DFT results

| crystal | symmetry | method | incompressibility [GPa] |
|---|---|---|---|
| ordered Sn0.5Ge0.5 | P3m1 | r²SCAN | 53 |